Calculated properties

crystal & symmetry & case & functional & result \\
\hline
Hf2ZrTi3N6 & C2/m & at 12 GPa & TM & electronic density of states near the Fermi level (within about 0.4 eV) 0.368 states/eV per atom \\
Y2AgAu3In2 & P-4m2, tetragonal & - & r2SCAN meta-GGA & electronic density of states near the Fermi level (within about 0.4 eV) 0.371 states/eV per atom; Γ-point frequency of the computational cell's topmost phonon branch 167.6 1/cm; ΔE_mix vs. Fm-3m YAg2In and Fm-3m YAu2In -6.703 meV per atom \\
Sn2C & I-4m2, tetragonal & - & r2SCAN meta-GGA & electronic density of states near the Fermi level (within about 0.4 eV) 0.307 states/eV per atom; Γ-point frequency of the computational cell's topmost phonon branch 640.4 1/cm \\
ZrZnAl2 & Cmmm, orthorhombic & - & rev-vdW-DF2 & electronic density of states near the Fermi level (within about 0.4 eV) 0.269 states/eV per atom \\
Hf3Co6AlIn2 & Immm, orthorhombic & - & r2SCAN meta-GGA & electronic density of states near the Fermi level (within about 0.4 eV) 0.519 states/eV per atom; spin polarisation near the Fermi level 18.87 %; Γ-point frequency of the computational cell's topmost phonon branch 307.7 1/cm; largest atomic spin magnetic moment 0.845 μ_B; ΔE_mix vs. Fm-3m HfCo2Al and Fm-3m HfCo2In 4.423 meV per atom \\
Ta2Nb2Pt & Cm, monoclinic & - & r2SCAN meta-GGA & electronic density of states near the Fermi level (within about 0.4 eV) 0.763 states/eV per atom; Γ-point frequency of the computational cell's topmost phonon branch 237.2 1/cm; ΔE_mix vs. I4/m Ta4Pt and I4/m Nb4Pt -0.023 meV per atom \\
RuSn2 & I4/mcm, tetragonal & - & r2SCAN meta-GGA & electronic density of states near the Fermi level (within about 0.4 eV) 0.598 states/eV per atom; Γ-point frequency of the computational cell's topmost phonon branch 229.2 1/cm \\
NaLiNi2O4 & P-1 & - & optB86b-vdW & electronic density of states near the Fermi level (within about 0.4 eV) 0.294 states/eV per atom; spin polarisation near the Fermi level 59.47 %; largest atomic spin magnetic moment 0.745 μ_B \\
Ir6SnPb5 & R32, rhombohedral & - & r²SCAN+SOC & electronic density of states near the Fermi level (within about 0.4 eV) 0.587 states/eV per atom; ΔE_mix vs. P63/mmc IrSn and P63/mmc IrPb 0.463 meV per atom \\
Ti4NbMo3C4 & R3m & - & vdW-DF-cx & electronic density of states near the Fermi level (within about 0.4 eV) 0.815 states/eV per atom \\
CeMnSi & P4/nmm & - & SOGGA11 & electronic density of states near the Fermi level (within about 0.4 eV) 1.764 states/eV per atom \\
Ta6Cd3Ag & Amm2, orthorhombic & - & WC & electronic density of states near the Fermi level (within about 0.4 eV) 0.554 states/eV per atom \\
SrPt2Al9 & P6/mmm, hexagonal & lattice fixed to that of SrCo2Al9 & r²SCAN+rVV10 & electronic density of states near the Fermi level (within about 0.4 eV) 0.327 states/eV per atom \\
lithium ozonide (LiO3) & Imm2, orthorhombic & - & SCAN+rVV10 & electronic density of states near the Fermi level (within about 0.4 eV) 0.189 states/eV per atom \\
Co2PtNiAlSi & I2_12_12_1, orthorhombic & biaxial ε∥ = -1.5%, (100) plane & AM05 & electronic density of states near the Fermi level (within about 0.4 eV) 0.990 states/eV per atom \\
Ga3AlP3N & Pmm2 & - & DFT (PBEsol) & electronic density of states near the Fermi level (within about 0.4 eV) 0.024 states/eV per atom; Γ-point frequency of the computational cell's topmost phonon branch 519.5 1/cm \\